DFT results

crystal; case; method; remark; result
bare TiN(100) slab; "reaction BuNH2 → C4H10N* + H* (by N-H scission, with the H going to the surface's N; BuNH2 = butylamine), 1.16 nm² of surface per supercell"; r²SCAN+rVV10; not checked against measurements; reaction energy from the separated reactants to the adsorbed products -0.37 eV
the reaction cyclo[C(C(CH2)(CH3))CHCHC(CH3)CHCH]* + O* → cyclo[C(C(CH)(CH3))CHCHC(CH3)CHCH]* + OH* on Ru(10-11); -; r²SCAN+rVV10//rev-vdW-DF2; not checked against measurements; surface reaction energy ΔE, each adsorbate in its own cell 0.36 eV
reaction Ti(N(CH3)2)Cl2* → TiCl2* + N(CH3)2* on Si-terminated C54-TiSi2(111); -; optB88-vdW//rev-vdW-DF2; this method puts whole depositions too far uphill; surface reaction energy ΔE, each adsorbate in its own cell 0.20 eV
amorphous-phase HfO2; reaction Hf-O + H2O → Hf-OH + H-O of one molecule with one Hf-O bond, one bond selected for low E_TS, r = 2.08 Å, CN(attacked Hf) = 6 O, CN(leaving O) = 3 Hf, θ(Hf–O–Hf) = 106° and 147° relative to the bond; r²SCAN on r²SCAN+rVV10 geometries; "the same calculation in r2SCAN+rVV10 missed its lab check on reaction energies; a learned potential made the glass; other bonds change too; the search is unsure in glasses with a metal; the attacked bond doesn't fully break"; reaction energy relative to the gas-phase molecule and the pristine glass (negative = exothermic) -0.57 eV
clean Al0.5Ga0.5N (10-10); "reaction NH3(g) → NH2* + H* (dissociative adsorption; NH2 goes to the Ga atom and H to the N atom) at two bonded surface atoms (bare Ga and bare N), slab model with a 1.27 nm² lateral cell"; rev-vdW-DF2//r²SCAN+rVV10; "not checked against measurements; one random arrangement of the alloy"; overall reaction energy, from the separated reactants to the product -1.87 eV
clean InN (10-10); reaction Si (adatom) + In (top layer) → Si (top layer) + In (adatom) (an adatom's exchange into the top layer), slab model with a 1.61 nm² lateral cell; rev-vdW-DF2//r²SCAN+rVV10; "not checked against measurements; a carrier lies partly on the slab's underside"; reaction energy -2.95 eV
Cl loss from adsorbed Mo(NH2)Cl3 to give Mo(NH2)Cl2* and Cl* on β-Mo2N(001) with Mo/N termination; -; optB88-vdW//rev-vdW-DF2; this method puts whole depositions too far uphill; surface reaction energy ΔE, each adsorbate in its own cell 0.11 eV
decomposition of surface-bound MoO2F to surface-bound MoO2 and F on Mo(110) with 7.1 coadsorbed C atoms per nm²; slab area 1.12 × 10⁻¹⁴ cm² per cell; RPBE//rev-vdW-DF2; "this method puts whole depositions too far uphill; the surface itself rearranges; the layer rearranges into a higher form than its reference, and a lower one may exist; the layer has a lower arrangement that the search missed; the search may have missed a lower arrangement of the layer; may include a further rebuilding of the surface"; surface reaction energy ΔE, each adsorbate in its own cell -1.00 eV
bare Cu(111) surface; reaction H2 → H* + H*, 0.88 nm² of surface per supercell; RPBE//r²SCAN+rVV10; not checked against measurements; energy change from isolated reactants to adsorbed products, surface annealed -0.10 eV
reaction Ti(CH3)2* + H* → Ti(CH3)* + CH4* on Al-terminated Al3Ti(110); -; r²SCAN+rVV10//rev-vdW-DF2; this method puts whole depositions too far uphill; surface reaction energy ΔE, each adsorbate in its own cell 0.10 eV
C2H5* → CH3* + CH2* on Ni-terminated δ-Ni2Si(100) (b < a < c); -; RPBE//rev-vdW-DF2; not checked against measurements; surface reaction energy ΔE, each adsorbate in its own cell 0.47 eV
otherwise clean silicon (001)-(2×1) surface; "reaction PCl2* → PCl* + Cl* (decomposition of an adsorbed fragment; the group's Cl moves to a surface Si atom that is two bonds from its site, and its P atom bonds to a surface Si atom that is two bonds from its site) at the two atoms of one dimer (Si-PCl2 and Si-Cl), slab model with a 2.36 nm² lateral cell"; RPBE//r²SCAN+rVV10; "not checked against measurements; a bare dimer is flat rather than buckled in some state"; "reaction energy -0.74 eV; reaction energy for forming the product at the most favourable site found -1.29 eV"
a-SiBCN containing 8 at.% H (Si28B24N54C8H10 cell); reaction B-N + H2O → B-OH + H-N of one molecule with one B-N bond, lowest-lying among such bonds considered; PBE0-D3(BJ) on r²SCAN+rVV10 geometries; "the same calculation in r2SCAN+rVV10 missed its lab check on reaction energies; the glass is a bond-switching model; this glass's gap and easiest reactions may be those of defects"; reaction energy relative to the gas-phase molecule and the pristine glass (negative = exothermic) -2.34 eV
AlN(0001) with 0.75 ML NH2 + 0.25 ML NH3 on the surface Al atoms; reaction N-H* + hexyne → N-(hexyne·H)* (hexyne = 3-hexyne), 1.00 nm² of surface per supercell; ωB97M-V//r²SCAN+rVV10; "not checked against measurements; the polar slab has an unscreened field"; energy change from isolated reactants to adsorbed products, surface annealed -0.33 eV
surface reaction CH2NH2_ads → CHNH2_ads + H_ads on NiSi(111), Ni/Si termination; -; optB88-vdW//rev-vdW-DF2; not checked against measurements; surface reaction energy ΔE, each adsorbate in its own cell -0.12 eV
scission of surface-bound CH3C(C)O into surface-bound CH3CO and a carbon adatom on Ni(111); -; optB88-vdW//rev-vdW-DF2; not checked against measurements; surface reaction energy ΔE, each adsorbate in its own cell 0.51 eV
loss of one H atom from adsorbed SiH2CH3 to the surface, forming SiHCH3* and H*, on Si-terminated Mo5Si3(110); -; r²SCAN+rVV10//rev-vdW-DF2; not checked against measurements; surface reaction energy ΔE, each adsorbate in its own cell -0.13 eV
amorphous SiO2 with 4.1 OH per nm²; "reaction SiMe(NMe2)3 → SiC7H21N3(H)* (in which the surface's O-H bond parts, with what it took from the surface in brackets; SiMe(NMe2)3 = tris(dimethylamino)(methyl)silane), 1.45 nm² cell"; ωB97M-V//r²SCAN+rVV10; "not checked against measurements; one patch of a glass that a learned potential made; the reference surface relaxed to a lower form; the slab has a lower form"; reaction energy from the separated reactants to the adsorbed products -1.44 eV
CHOH_ad → COH_ad + H_ad on IrSi (011) (Si-terminated, axes b < a < c); -; r²SCAN+rVV10//rev-vdW-DF2; not checked against measurements; surface reaction energy ΔE, each adsorbate in its own cell 0.14 eV
bare NiAl(110); etch step ClF3(g) → ClF (on 1 Al) + F (on 1 Al) + F (on 2 Al) (ClF3 breaking its Cl-F bond), 0.92 nm² cell; r²SCAN+rVV10; not checked against measurements; reaction energy ΔE_r from the isolated reactants to the product -6.35 eV
H loss from Ta(NH2)F2* to give Ta(NH)F2* and H* on the N-terminated (10-11) facet of epsilon-TaN; -; r²SCAN+rVV10//rev-vdW-DF2; this method puts whole depositions too far uphill; surface reaction energy ΔE, each adsorbate in its own cell -1.08 eV
the reaction SiHF* → SiF* + H* on Ru/Si-terminated CsCl-type RuSi(110); -; r²SCAN+rVV10//rev-vdW-DF2; not checked against measurements; surface reaction energy ΔE, each adsorbate in its own cell -0.03 eV
amorphous Si2N2O with 1.7 × 10¹⁴ NH2/cm², 3.4 × 10¹⁴ OH/cm² and 3.4 × 10¹⁴ NH/cm²; etch step (*N)(*O)2Si(NH2) + HF(g) + H2O(g) → (*N)(*O)2SiF + H2O(g) + NH3(g) (HF replacing NH2, with H2O as the proton's relay), at the Si atom initially bonded to two O (1.63, 1.64 Å) and two N (1.71, 1.72 Å), 1.71 Å bond cleaved, 1.18 nm² surface cell; HSE06-D3(BJ)//r²SCAN+rVV10; "not checked against measurements; its edge-sharing tetrahedra may be unusually reactive; one patch of a glass that a learned potential made; one site of one small amorphous model; the surface is metastable, as it has a lower form"; "reaction energy from separated reactants to separated products -0.82 eV; energy of reaction from infinitely separated reactants to surface-bound products prior to desorption -2.04 eV; combined desorption energy of the two volatile products 1.22 eV"
otherwise clean 2×1 Si0.75Ge0.25(001); reaction H* + H* → H2(g) (recombinative desorption) at the two atoms of one dimer (Si-H and Si-H), slab model with a 2.41 nm² lateral cell; RPBE//r²SCAN+rVV10; "not checked against measurements; one random arrangement of the alloy"; "reaction energy including product desorption 1.61 eV; reaction energy ΔE before by-product desorption, products adsorbed 1.63 eV; desorption energy of the gaseous product -0.02 eV"
amorphous-phase InGaZnO4; reaction Zn-O + HF → Zn-F + H-O of one molecule with one Zn-O bond, at one 2 Å bond picked for a low transition state, with the attacked Zn bonded to 4 O, and the leaving O to 1 Ga, 2 Zn and 1 In at angles of 111°, 120° and 122° to the bond; r²SCAN on r²SCAN+rVV10 geometries; "the same calculation in r2SCAN+rVV10 missed its lab check on reaction energies; a learned potential made the glass; other bonds change too; the search is unsure in glasses with a metal; the molecule falls apart with no barrier"; reaction energy relative to the gas-phase molecule and the pristine glass (negative = exothermic) -0.31 eV
the reaction Ir(cod)(Cp)* → Ir(Cp)* + cod* on Ir(211); cod: 1,5-cyclooctadiene; r²SCAN+rVV10//rev-vdW-DF2; this method puts whole depositions too far uphill; surface reaction energy ΔE, each adsorbate in its own cell -3.88 eV
reaction COH* → OH* + C* on Mo/Si-terminated tetragonal MoSi2(110); -; RPBE//rev-vdW-DF2; not checked against measurements; surface reaction energy ΔE, each adsorbate in its own cell -0.50 eV
decomposition of P2* to 2 P* on Si-terminated CoSi2(111); -; RPBE//rev-vdW-DF2; not checked against measurements; surface reaction energy ΔE, each adsorbate in its own cell 0.24 eV
CHCHCHCHCHC* → CCHCHCHCHC* + H* on Rh(111); -; rev-vdW-DF2; not checked against measurements; surface reaction energy ΔE, each adsorbate in its own cell -0.19 eV
H-covered Si(110); reaction Cl(g) + H* → HCl(g) (abstraction by a radical) at a surface Si atom, 1.25 nm² cell; HSE06-D3(BJ)//r²SCAN+rVV10 with a CCSD(T) cluster correction; not checked against measurements; "reaction energy from separated reactants to separated products -0.98 eV; E_rxn with the gaseous product still adsorbed, relative to the separated reactants -1.13 eV; desorption energy of the gaseous product 0.16 eV"
reaction EtCpH* → (EtCp)* + H* on Si-terminated NiSi2(111); EtCpH: 1-ethylcyclopentadiene; rev-vdW-DF2; not checked against measurements; surface reaction energy ΔE, each adsorbate in its own cell 0.22 eV
reaction HN(CH3)2* → N(CH3)2* + H* on Si-terminated ZrSi2(021) (axes c < a < b); -; rev-vdW-DF2; not checked against measurements; surface reaction energy ΔE, each adsorbate in its own cell -0.93 eV